{"formula": "ScTe5", "sg": "Cmcm", "xc": "DFT (r2SCAN)", "formation energy [eV/atom]": -0.55}
{"formula": "Hf6RuSb2", "sg": "P-62m", "xc": "DFT (r2SCAN)", "formation energy [eV/atom]": -0.55}
{"formula": "GdBiS3", "sg": "R3c", "xc": "DFT (r2SCAN)", "formation energy [eV/atom]": -1.36}
{"formula": "Ag8Ga7RhO16", "sg": "R-3m", "xc": "hybrid DFT (HSE06)", "formation energy [eV/atom]": -1.21}
{"formula": "TiNb3", "sg": "P4/mmm", "xc": "DFT (r2SCAN)", "formation energy [eV/atom]": 0.04}
{"formula": "CaY8Ni3F32", "sg": "C2/m", "xc": "r²SCAN+U", "formation energy [eV/atom]": -3.97}
{"formula": "La4Au", "sg": "C2/m", "xc": "DFT-PBEsol", "formation energy [eV/atom]": -0.27}
{"formula": "Cu16Zn7GeSi8S32", "sg": "Cm", "xc": "r²SCANh", "formation energy [eV/atom]": -0.69}
{"formula": "MnP-type rhodium monoarsenide", "xc": "DFT-PBEsol", "formation energy [eV/atom]": -0.51}
{"formula": "ordered Mg2Zr0.125Ti0.875O4", "sg": "C2", "xc": "r²SCANh", "formation energy [eV/atom]": -3.19}
{"formula": "La2FeN3", "sg": "Immm", "xc": "r²SCAN+rVV10", "formation energy [eV/atom]": -1.27}
{"formula": "KPd2P4", "sg": "I4/mmm", "xc": "DFT (r2SCAN)", "formation energy [eV/atom]": -0.48}
{"formula": "Ba(VO)2(PO4)2", "sg": "Cc", "xc": "r²SCAN+U", "formation energy [eV/atom]": -2.71}
{"formula": "Sc3GaO6", "sg": "R-3", "xc": "r²SCAN+rVV10", "formation energy [eV/atom]": -3.46}
{"formula": "MoMn3Ni12", "sg": "P4/mmm", "xc": "DFT (r2SCAN)", "formation energy [eV/atom]": -0.15}
{"formula": "K2ZrI6", "sg": "R-3", "xc": "r²SCAN+rVV10", "formation energy [eV/atom]": -1.36}